Calculated properties

InGaZnO4 (amorphous, low density, 5.53 g/cm³), In atom (bonded to 4 O and 1 H; to 4 O without the defect; 1.85 Å from the defect) at interstitial H (charge -1; as H on metal; nearest metals Zn at 1.7 Å, In at 1.9 Å, Ga at 3.1 Å, Ga at 3.4 Å and Zn at 3.4 Å) by LAK on r²SCAN geometries (remark: such values missed their lab check, which had only other elements; a learned potential made the glass; usually not the lowest form at this charge) -> quadrupole coupling constant C_Q of ¹¹⁵In 133 MHz
clean tungsten (110) surface, ordered monolayer of the phosphonic acid C12H24F3O3P (R-PO(OH)2 → RPO3H* + ½ H2, R = 12,12,12-trifluorododecyl), 2-molecule cell, 4.04 molecules/nm² by rev-vdW-DF2 (remark: not checked against measurements) -> ΔE_rxn per molecule (vs uncoated surface + gas, negative if favourable) -3.65 eV, monolayer formation energy per unit area from the uncoated surface and the gas (negative if favourable) -14.7 eV/nm², bare-substrate work function 5.12 eV
Si2Ti (Cmcm), off-stoichiometric, +0.2 at.% Si by RPBE + transition-state theory with r²SCAN vibrations (remark: the same calculation in r2SCAN missed its lab check on diffusion in compounds; leaves out a mechanism that could be faster; a lower path may exist) -> Ea of the net-transport (non-tracer) diffusivity of Si along a at 300 °C 2.01 eV, log10 D_Si (cm²/s) at 100 °C, ∥ a, net transport, not tracer -27.2, log10 D_Si (cm²/s) at 300 °C, ∥ a, net transport, not tracer -17.8, log10 D_Si (cm²/s) at 400 °C, ∥ a, net transport, not tracer -15.1
unsupported 6-cation-layer ZrO2 (010) slab cleaved from the centrosymmetric orthorhombic Pbcn phase, indices defined for lattice constants 5.0, 5.6, 5.2 Å, nothing adsorbed by HSE06 on r²SCAN+rVV10 geometries (remark: not checked against measurements) -> total energy of the corresponding bulk phase relative to the bulk m-phase (P21/c) 112.1 meV per cation
gaseous RuO(OH), name: hydroxooxoruthenium by binary-encounter-Bethe (BEB) theory on Hartree-Fock orbitals with an ωB97M-V threshold (remark: not checked against measurements; Hartree-Fock's electronic state may differ from DFT's; a ground state's spin is unsure) -> total electron-impact ionization cross section at 10 eV 0.0746 Å², total electron-impact ionization cross section at 12 eV 0.247 Å², total electron-impact ionization cross section at 15 eV 0.989 Å², total electron-impact ionization cross section at 20 eV 2.63 Å², total electron-impact ionization cross section at 30 eV 5.05 Å², total electron-impact ionization cross section at 50 eV 7.23 Å²
a single Ir adatom at a B step (with a triangular microfacet), with Sn in every second site of its edge, of Ir(111) by transition-state theory on PBEsol with r²SCAN+rVV10's prefactor (remark: the same calculation in r2SCAN+rVV10 missed its lab check on barriers; the adatom is metastable, as it's lower once it enters or rearranges the surface; the added element's arrangement is assumed) -> hop frequency per pathway for crossing the descending step at 25 °C 2.8e-05 s⁻¹, hop frequency per pathway for crossing the descending step at 100 °C 0.065 s⁻¹, hop frequency per pathway for crossing the descending step at 250 °C 450 s⁻¹, hop frequency per pathway for crossing the descending step at 400 °C 60000 s⁻¹
gas-phase dissociative electron attachment e⁻ + YCl2(OMe) → YCl(OMe)⁻ + Cl by CCSD(T)//ωB97X-D3(BJ) (remark: not checked against measurements) -> thermodynamic threshold energy at 0 K 4.03 eV
the gas-phase dissociative electron attachment e⁻ + SeI → Se⁻ + I by ωB97M-V//ωB97X-D3(BJ) (remark: not checked against measurements) -> thermodynamic threshold energy at 0 K -0.12 eV
gaseous Hf(NMe2)2(NEtMe), name: bis(dimethylamido)(ethylmethylamido)hafnium by r²SCAN-D4//ωB97X-D3(BJ) (remark: not checked against measurements; more diffuse functions might bind the anion more) -> adiabatic electron affinity 0.07 eV, negative-ion vertical detachment energy 0.14 eV
gas-phase dissociation ZrMeF3 → ZrMeF2 + F by CCSD(T)//ωB97X-D3(BJ) (remark: not checked against measurements) -> bond dissociation energy at 0 K 6.90 eV
polar orthorhombic (Pca21) Hf0.5Zr0.5O2 with Ti on 6.25% of the cation sites, stress-free, one quasi-random Hf15Zr15Ti2O64 cell by r²SCAN+rVV10 -> effective coordination number (ECN) of Ti 5.9, average bond distance of Ti to its bonded neighbors 2.015 angstrom, effective coordination number (ECN) of Hf 6.8, average bond distance of Hf to its bonded neighbors 2.130 angstrom, effective coordination number (ECN) of Zr 6.7, average bond distance of Zr to its bonded neighbors 2.143 angstrom
splitting of a free HC3N molecule into neutral NCCC and H fragments, parent molecule: cyanoacetylene by PBE0-D3(BJ)//ωB97X-D3(BJ) (remark: not checked against measurements) -> bond dissociation energy at 0 K 5.73 eV
B2 adsorbed on Ru(10-15) by RPBE//rev-vdW-DF2 (remark: the same calculation in rev-vdW-DF2 missed its lab check; some starts fell apart, so it may be short-lived) -> energy of formation from BH3(g) and H2(g) -2.33 eV
the gas-phase ion-pair formation e⁻ + VCl3(OEt) → VCl2(OEt)⁺ + Cl⁻ + e⁻ by PBE0-D3(BJ)//ωB97X-D3(BJ) (remark: not checked against measurements) -> thermodynamic threshold energy at 0 K 7.98 eV
hydroxylated m-HfO2(-111) with terminal and bridging OH coverages of 2.3 and 2.3 nm⁻², Hf atom (in HfI3; bonded to 3 I, and to 3 O of the surface) of the adsorbed product of the step O-H* + HfI4 → O-HfI3* + HI, adsorbate coverage of 0.76 per nm² by r²SCAN ΔSCF on r²SCAN+rVV10 geometries (remark: its lab check passed, but had no case like this; its calibration, in a metal, may not carry over; the product may have lower forms; less sure for a transition metal in a compound) -> BE(Hf 4f7/2) relative to E_vac of the surface prior to adsorption (single-line experimental calibration) 21.66 eV
polar Pca2₁ phase of HfO2 with 6.25 cat.% Lu and 6.25 cat.% Nb, zero stress, one Hf28Lu2Nb2O64 special quasirandom structure (SQS) by DFT-r2SCAN -> tr(ε^S)/3 (static, relative) 22.7, clamped static relative permittivity along a (long axis) 20.0, ε22^S (static) 24.9, static relative permittivity εr along the polar c-axis at constant strain 23.1
β-Si3N4(0001) with 6.0 NH2 and 6.0 NH per nm², reaction N-H* + Hf(MeCp)2Me(OMe) → N-Hf(MeCp)2(OMe)* + CH4 (first ligand exchange), 1.50 nm² cell by ωB97M-V//r²SCAN+rVV10 (remark: not checked against measurements) -> precursor-state adsorption energy before reaction (negative = bound) -0.83 eV, reaction energy from separated reactants to separated products -1.24 eV, reaction energy from separated reactants to separated products, best site found -1.43 eV, reaction energy ΔE, separated reactants → adsorbed products (before desorption) -1.42 eV, desorption energy of the gaseous product 0.18 eV
gas-phase dissociation TiCl3(NEtMe) → TiCl3 + NEtMe by B2GP-PLYP-D3(BJ)//ωB97X-D3(BJ) (remark: not checked against measurements) -> bond dissociation energy at 0 K 3.41 eV
amorphous oxide with a metal composition of In:Ga:Zn = 5:1:6, 10 non-hydroxyl O atoms (those within 4 Å of the defect) at interstitial H (charge +1; as a hydroxyl; nearest metals Zn at 2.5 Å, Zn at 2.6 Å, In at 2.6 Å, In at 2.6 Å and In at 2.8 Å) by DFT-r2SCAN (remark: not checked against measurements; a learned potential made the glass; without the cell's charged background, about 0.2 eV higher per unit of positive charge) -> initial-state ⟨EB(defect) − EB(no defect)⟩ for the O 1s level of the same atoms 0.04 eV
AlN(10-10) (clean surface), surface Al atom (bonded to 3 N, and to N of the adsorbate; 0.1 Å below the adsorbate-free surface's top heavy atom) beside intact adsorbed NF3, adsorbate coverage of 1.08 per nm² by r²SCAN+rVV10 (remark: at best metastable, as a reacted form is lower) -> shortest Al-N bond distance 1.77 angstrom, longest Al–N bond length 1.85 angstrom, Al–N(ads) bond length 2.27 angstrom
S at the Rh(111)/α-Al2O3(0001) coincidence interface with Al-terminated α-Al2O3, solute occupying the most compressed Rh site, one per 0.75 nm², surface cells matched 3:1, rotated by 30°, Al2O3 strained -2.2% and -2.2% by DFT-r2SCAN (remark: not checked against measurements; an idealized interface, with no sites tried inside the Al2O3; the cell's two interfaces act on each other across the thin layer; the host has moments that may be an artifact) -> E_seg relative to a substitutional site in bulk Rh (negative if bound) -1.15 eV
Al3Ni2 (P-3m1), Al-site Mg, Al(2d) site by PBEsol + defect scattering theory (remark: not checked against measurements) -> direction-averaged residual resistivity per atomic percent in the dilute limit 2.31 μΩ cm per at.%
CoSi (P213), freestanding 1.1 nm thick membrane with (100) surface orientation, made, at 300 K, transport along the better-conducting in-plane <100> axis, 20 atomic layers thick, two Co/Si surfaces each cut 1.32 Å above the adjacent Co/Si layer by DFT-r2SCAN (remark: not checked against measurements; magnetic here, unlike the bulk, perhaps spuriously; functionals differ widely on its moments) -> width-normalized ballistic conductance at ΔEF = -0.2 eV 3.56 G₀/nm, width-normalized ballistic conductance at ΔEF = -0.1 eV 3.04 G₀/nm, width-normalized ballistic conductance at ΔEF = +0.1 eV 2.72 G₀/nm, width-normalized ballistic conductance at ΔEF = +0.2 eV 2.40 G₀/nm
amorphous In-Zn oxide (In:Zn = 2:1), O atom (neighbours In at 2.10 Å (which has 6 O), Zn at 2.11 Å (5 O), In at 2.12 Å (6 O), In at 2.23 Å (4 O); 2.9 Å from the defect) at an O vacancy (charge +1; the missing O was bonded to 2 In and 1 Zn; nearest metals Zn at 2.0 Å, In at 2.0 Å, In at 2.0 Å, In at 3.6 Å and Zn at 3.6 Å) by LAK on r²SCAN geometries (remark: not checked against measurements; a learned potential made the glass; the structure isn't a minimum in HSE06; it may ionize in a larger cell; this form is never the stable one in HSE06) -> ¹⁷O a_iso -76.0 MHz, principal ¹⁷O hyperfine coupling constant of smallest magnitude -63.0 MHz, intermediate-magnitude principal value of the ¹⁷O hyperfine tensor -63.0 MHz, ¹⁷O hyperfine principal value (largest in magnitude) -101 MHz